DFT results

RbBrF₂ (space group R3̄m, No. 166) / HSE / single-crystal elastic constant C44 -0.13 GPa
CuAgCdSiTe4 (space group I-4) / PET-OMat-S (machine-learned potential) / single-crystal elastic constant C44 23.51 GPa / Voigt-Reuss-Hill Poisson ratio ν_VRH 0.327 / polycrystalline longitudinal sound velocity 3.396 km s⁻¹ / shear sound speed (polycrystalline) 1.720 km s⁻¹ / θD from elastic constants 183.8 K
Ag₂SiTeO₆ (space group R3, No. 146) / GGA-PBEsol / single-crystal elastic constant C44 -1.81 GPa
BaMgBiF (space group P4/nmm) / PET-MAD-S 1.6 (machine-learned potential) / single-crystal elastic constant C44 24.80 GPa / Voigt-Reuss-Hill Poisson ratio ν_VRH 0.256 / polycrystalline longitudinal sound velocity 3.322 km s⁻¹ / shear sound speed (polycrystalline) 1.904 km s⁻¹ / θD from elastic constants 210.0 K
Zn₂AuSrGe (space group I4mm, No. 107) / PET-OMat-S (machine-learned potential) / single-crystal elastic constant C44 24.38 GPa / Voigt-Reuss-Hill Poisson ratio ν_VRH 0.338 / polycrystalline longitudinal sound velocity 3.395 km s⁻¹ / shear sound speed (polycrystalline) 1.680 km s⁻¹ / θD from elastic constants 202.7 K
MgScPdNi (space group F-43m) / GGA-PBEsol / single-crystal elastic constant C44 54.01 GPa / polarization-averaged intraband plasma energy 6.342 eV / direction-averaged ρλ 7.609 10⁻¹⁶ Ω m² / Voigt-Reuss-Hill Poisson ratio ν_VRH 0.359 / polycrystalline longitudinal sound velocity 5.013 km s⁻¹ / shear sound speed (polycrystalline) 2.353 km s⁻¹
SnCs₂Cl₄I₂ (space group I4/mmm, No. 139) / PBEsol+D3(BJ)-ATM / single-crystal elastic constant C44 9.65 GPa / highest Gamma-point phonon wavenumber of the calculated cell 281.9 cm⁻¹ / Voigt-Reuss-Hill Poisson ratio ν_VRH 0.317 / polycrystalline longitudinal sound velocity 2.436 km s⁻¹ / shear sound speed (polycrystalline) 1.262 km s⁻¹ / θD from elastic constants 131.8 K
CdHg2Mn2O5 (space group R3m) / CHGNet 0.3.0 (machine-learned potential) / single-crystal elastic constant C44 12.67 GPa / Voigt-Reuss-Hill Poisson ratio ν_VRH 0.426 / polycrystalline longitudinal sound velocity 3.807 km s⁻¹ / shear sound speed (polycrystalline) 1.363 km s⁻¹ / θD from elastic constants 181.2 K
In2Ga4N3Sb3 (space group P3m1) / PET-OMat-S (machine-learned potential) / single-crystal elastic constant C44 19.27 GPa / Voigt-Reuss-Hill Poisson ratio ν_VRH 0.384 / polycrystalline longitudinal sound velocity 3.684 km s⁻¹ / shear sound speed (polycrystalline) 1.598 km s⁻¹ / θD from elastic constants 193.0 K
CdLi₄N₂ (space group R3̄m, No. 166) / SevenNet-0 (machine-learned potential) / single-crystal elastic constant C44 34.08 GPa / Voigt-Reuss-Hill Poisson ratio ν_VRH 0.253 / polycrystalline longitudinal sound velocity 5.665 km s⁻¹ / shear sound speed (polycrystalline) 3.259 km s⁻¹ / θD from elastic constants 477.1 K
Al₃AuHf₃Si₂ (space group P6̄2m, No. 189) / MACE-MPA-0 (machine-learned potential) / single-crystal elastic constant C44 96.84 GPa / Voigt-Reuss-Hill Poisson ratio ν_VRH 0.337 / polycrystalline longitudinal sound velocity 4.995 km s⁻¹ / shear sound speed (polycrystalline) 2.474 km s⁻¹ / θD from elastic constants 321.2 K
Si4GeSn3 (space group R3m) / PET-OMAD-S (machine-learned potential) / single-crystal elastic constant C44 14.42 GPa / Voigt-Reuss-Hill Poisson ratio ν_VRH 0.343 / Vickers hardness HV from an empirical formula 3.187 GPa / polycrystalline longitudinal sound velocity 4.450 km s⁻¹ / shear sound speed (polycrystalline) 2.178 km s⁻¹ / θD from elastic constants 248.3 K